First-principles data

We ran r2SCAN on CoNi2 in I4/mmm and found that its calculated band gap is 0.00 eV. We ran HSE06 on KSmO2 in P63/mmc (remark: 4f levels left out) and found that its calculated band gap is 5.40 eV. When (NF3)(CF4) in R3m is calculated with r2SCAN+rVV10, the calculated band gap is 7.75 eV. When Ca3HgTi4O12 in P42mc is calculated with r2SCANh, the calculated band gap is 2.83 eV.